Ta2RuAl3 [P6_3/mmc]
functional: r2SCAN
average volume per atom: 15.3 Å³ per atom

MoIrRh3Ni3 [P-4m2]
functional: MACE-MPA-0 (machine-learned potential)
average volume per atom: 13.3 Å³ per atom

CsKCd2SbAs [P1]
functional: HSE06
average volume per atom: 33.2 Å³ per atom

In5Cl3I2 [C2/m]
functional: r2SCAN
average volume per atom: 36.2 Å³ per atom

Ta3V3Si2Ge [P-6]
functional: r2SCAN
average volume per atom: 14.9 Å³ per atom

UPt5 [F-43m]
functional: MACE-MPA-0 (machine-learned potential)
average volume per atom: 17.5 Å³ per atom

Pd7Cu5 [C2/m]
functional: MACE-MPA-0 (machine-learned potential)
average volume per atom: 14.2 Å³ per atom

Sr8TeSe3H8 [C2/m]
functional: r2SCAN
average volume per atom: 20.9 Å³ per atom

Te4As3PS2 [Cm]
functional: rVV10
average volume per atom: 26.8 Å³ per atom

HfSn2S2Te3Se [Cm]
functional: rev-vdW-DF2
average volume per atom: 28.7 Å³ per atom

LaAl [Cmcm]
functional: r2SCAN
average volume per atom: 26.6 Å³ per atom

Ga2GeO [Fdd2]
functional: PBEsol
average volume per atom: 17.0 Å³ per atom

KRbCa2As2 [P4mm]
functional: PBEsol
average volume per atom: 33.4 Å³ per atom

ordered Mg0.5Zn0.5O [P-4m2]
functional: HSE06
average volume per atom: 11.9 Å³ per atom

HfTi2Se6 [P-31c]
functional: r²SCAN+D3(BJ)
average volume per atom: 22.9 Å³ per atom

W2Ru2Cu3Ni [Fmmm]
functional: HSE06
average volume per atom: 13.0 Å³ per atom